Compound, System, Theory, Remark, Result
"free-standing HfO2 slab (parent phase: antipolar orthorhombic Pbca, orientation: (100), cation layers: 8)", "bare slab, Miller indices for a 10.0 × 5.2 × 5.0 Å cell", one-shot HSE06 on r2SCAN+rVV10 orbitals and geometries, this method missed its lab check; the k-mesh can miss a band edge, depth of the bulk valence band maximum below the average of the two surface vacuum levels 8.73 eV
"m-Hf0.5Zr0.5O2 (001) slab in vacuum (P21/c, 6 cation layers)", "lateral cell dimensions optimized, areas counted as cut, Hf and Zr on alternating atomic planes, nothing adsorbed", one-shot HSE06 on r2SCAN+rVV10 orbitals and geometries, "not checked against measurements; the film left that phase as it relaxed, and what it became depends on the search; the k-mesh can miss a band edge", "IP (average of both sides) 9.11 eV; depth of the conduction band minimum below the vacuum level, averaged over both faces 3.02 eV; calculated band gap (counting any surface states) 6.1 eV"
"free-standing ZrO2 slab (parent phase: antipolar orthorhombic Pbca, orientation: (100), cation layers: 5)", "bare slab, Miller indices for a 10.1 × 5.3 × 5.1 Å cell", one-shot HSE06 on r2SCAN+rVV10 orbitals and geometries, this method missed its lab check; it may have no barrier to the lower form; only metastable; the k-mesh can miss a band edge, E_vac − E_VBM(bulk) on the side with the higher vacuum level 8.51 eV; IE from the bulk valence band edge (lower-E_vac face) 8.44 eV